We ran r2SCAN on a Zn atom (bonded to 4 O; 2.94 Å from the defect) at an O vacancy holding one H (charge -1; as H on metal; the missing O was bonded to 1 In and 2 Ga; nearest metals Ga at 1.6 Å, Ga at 1.8 Å, In at 2.3 Å, Zn at 3.2 Å and Zn at 3.2 Å) in InGaZnO4 (amorphous, low density, 4.75 g/cm³) (remark: not checked against measurements; a learned potential made the glass; metals trap two of the electrons, and in HSE06 such forms are almost never as stable as charge +1; without the cell's charged background, about 0.2 eV higher per unit of positive charge; with the core hole its sign may differ) and found that its Zn 1s binding energy shift without final-state effects, relative to the Zn average in the defect-free film is -0.17 eV and its defect-induced initial-state shift in the Zn 1s binding energy of the same atom is -0.30 eV.